zinc blende AlSb, boron interstitial by r2SCAN+rVV10 (remark: the guest may have taken a host atom's site) → distance between B and its nearest neighbor Sb in the +1 charge state 2.38 Å